First-principles data

r2SCAN+rVV10 predicts that TlSr<sub>2</sub>PuBr<sub>8</sub> [P2/m, no. 10] has an effective mass of electrons at an angle of 19° to [10−1] of 16 m_e.

r2SCAN+rVV10 gives MgHg<sub>2</sub>Cd<sub>2</sub>Se<sub>5</sub> [I-4m2, no. 119] an in-plane electron effective mass m*<sub>ab</sub> of 0.078 m_e and an effective mass of electrons along the crystallographic c axis of 0.095 m_e.

r2SCAN gives BaAg2IrF8 [P2/m] an electron effective mass at 11° from the normal to the bc plane of 19 m_e and an electron effective mass along a direction 11° from [001] of 28 m_e.

r2SCAN+rVV10 predicts that Tl<sub>6</sub>HgBr<sub>8</sub> [R-3, no. 148] has an in-plane electron effective mass m*<sub>ab</sub> of 0.71 m_e and an effective mass of electrons along the crystallographic c axis of 1.2 m_e.

r2SCAN+U gives SnMoF<sub>5</sub> [C2/c, no. 15] an effective mass of electrons along the crystallographic c axis of 0.82 m_e, a m<sub>e</sub>* (⊥ bc) of 0.89 m_e and an electron mass parallel to the b-axis of 0.90 m_e.

r2SCAN predicts that triiron tetraselenide [I4<sub>1</sub>, no. 80] has an in-plane electron effective mass m*<sub>ab</sub> of 2.8 m_e and an effective mass of electrons along the crystallographic c axis of 4.5 m_e.

r2SCAN+U predicts that NiGe(BO<sub>3</sub>)<sub>2</sub> [R-3, no. 148] has an in-plane electron effective mass m*<sub>ab</sub> of 7.2 m_e and an effective mass of electrons along the crystallographic c axis of 6.0 m_e.

r2SCAN+rVV10 predicts that Rb<sub>2</sub>BeGeCl<sub>6</sub> [R3m, no. 160] has an in-plane electron effective mass m*<sub>ab</sub> of 0.60 m_e and an effective mass of electrons along the crystallographic c axis of 0.52 m_e.

r2SCAN+rVV10 gives Cs<sub>4</sub>PtAs<sub>2</sub> [R-3m, no. 166] an in-plane electron effective mass m*<sub>ab</sub> of 2.7 m_e and an effective mass of electrons along the crystallographic c axis of 1.1 m_e.

r2SCAN+rVV10 predicts that C<sub>14</sub>H<sub>18</sub>BrClN<sub>2</sub> [P-1, no. 2] has an effective mass of electrons at an angle of 5° to [110] of 7.7 m_e and an effective mass of electrons at an angle of 6° to [1−10] of 17 m_e.

r2SCAN+rVV10 gives C<sub>9</sub>H<sub>10</sub>F<sub>6</sub>O<sub>5</sub> [P2<sub>1</sub>, no. 4] an electron mass parallel to the b-axis of 3.6 m_e.

r2SCAN+rVV10 predicts that NaPmBr<sub>4</sub> [P2/m, no. 10] has an electron mass parallel to the b-axis of 0.43 m_e and an electron effective mass at 4° from the normal to the bc plane of 6.1 m_e.

r2SCAN predicts that Tl2CrO4 [C2/m] has an electron mass parallel to the b-axis of 1.1 m_e, an a-axis electron effective mass of 3.7 m_e and a m<sub>e</sub>* (⊥ ab) of 35 m_e.

r2SCAN gives La<sub>4</sub>N<sub>2</sub>Se<sub>2</sub>S [C2/m, no. 12] an electron mass parallel to the b-axis of 0.45 m_e, an electron effective mass along a direction 3° from [001] of 1.3 m_e and an electron effective mass at 3° from the normal to the bc plane of 14 m_e.

r2SCAN predicts that K<sub>6</sub>LiFe<sub>24</sub>S<sub>26</sub>Cl [Pmm2, no. 25] has an electron mass parallel to the b-axis of 4.8 m_e and an a-axis electron effective mass of 6.2 m_e.

r2SCAN+rVV10 predicts that C<sub>10</sub>H<sub>12</sub>CoN<sub>2</sub>O<sub>8</sub>S<sub>2</sub> [C2/c, no. 15] has an effective mass of electrons at an angle of 2° to [101] of 30 m_e.

r2SCAN predicts that niobium oxyphosphate [Pnma, no. 62] has an a-axis electron effective mass of 2.9 m_e, an effective mass of electrons along the crystallographic c axis of 4.5 m_e and an electron mass parallel to the b-axis of 5.4 m_e.

r2SCAN+rVV10 gives AgSe<sub>2</sub>Cl [P2<sub>1</sub>/c, no. 14] an effective mass of electrons at an angle of 22° to [101] of 0.69 m_e, an effective mass of electrons at an angle of 4° to [10−1] of 1.0 m_e and an electron mass parallel to the b-axis of 1.5 m_e.

r2SCAN gives zinc metagermanate [Amm2, no. 38] an a-axis electron effective mass of 0.29 m_e, an electron mass parallel to the b-axis of 0.37 m_e and an effective mass of electrons along the crystallographic c axis of 0.38 m_e.

r2SCAN+rVV10 gives CsCaNdBr<sub>6</sub> [P-31c, no. 163] an in-plane electron effective mass m*<sub>ab</sub> of 8.3 m_e and an effective mass of electrons along the crystallographic c axis of 10 m_e.

r2SCAN+rVV10 gives Cl₂Cs₂I₂Pd [Pmm2, orthorhombic] an electron mass parallel to the b-axis of 0.57 m_e, an effective mass of electrons along the crystallographic c axis of 0.77 m_e and an a-axis electron effective mass of 12 m_e.

r2SCAN+rVV10 predicts that scandium sesquichloride [C2/m, no. 12] has an electron mass parallel to the b-axis of 1.6 m_e, an electron effective mass along a direction 15° from [001] of 3.8 m_e and an electron effective mass at 15° from the normal to the bc plane of 6.3 m_e.

r2SCAN predicts that BaSrCr2O8 [R-3] has an in-plane electron effective mass m*<sub>ab</sub> of 12 m_e and an effective mass of electrons along the crystallographic c axis of 9.2 m_e.

r2SCAN predicts that BiPdSbO6 [P-31c] has an in-plane electron effective mass m*<sub>ab</sub> of 1.9 m_e and an effective mass of electrons along the crystallographic c axis of 1.1 m_e.

r2SCAN+rVV10 gives cesium selenide [Fdd2, no. 43] an effective mass of electrons along the crystallographic c axis of 0.32 m_e, an electron mass parallel to the b-axis of 0.32 m_e and an a-axis electron effective mass of 0.34 m_e.

r2SCAN gives G-lanthanum disilicate a m<sub>e</sub>* at 2° from a of 6.9 m_e.

r2SCAN+rVV10 predicts that C<sub>10</sub>H<sub>10</sub>N<sub>2</sub>O<sub>8</sub> [P-1, no. 2] has an a-axis electron effective mass of 2.1 m_e and a conduction-band effective mass 7° off the ac-plane normal of 27 m_e.

r2SCAN+rVV10 gives C<sub>8</sub>H<sub>14</sub>O<sub>4</sub> [P2<sub>1</sub>/c, no. 14] an a-axis electron effective mass of 1.4 m_e.

r2SCAN+rVV10 gives Fr<sub>3</sub>AuCl<sub>2</sub> [Immm, no. 71] an electron mass parallel to the b-axis of 0.43 m_e, an a-axis electron effective mass of 0.69 m_e and an effective mass of electrons along the crystallographic c axis of 1.6 m_e.

r2SCAN+U predicts that LiVMoO<sub>4</sub>Cl [P2<sub>1</sub>/m, no. 11] has an electron mass parallel to the b-axis of 1.0 m_e and a conduction-band effective mass at 16° from the normal to the (001) plane of 22 m_e.

r2SCAN+rVV10 predicts that C<sub>23</sub>H<sub>15</sub>BrO [P2<sub>1</sub>, no. 4] has an electron mass parallel to the b-axis of 4.0 m_e and a m<sub>e</sub>* along [101] of 13 m_e.

r2SCAN predicts that MgScON [P4/mmm, no. 123] has an in-plane electron effective mass m*<sub>ab</sub> of 0.20 m_e and an effective mass of electrons along the crystallographic c axis of 6.0 m_e.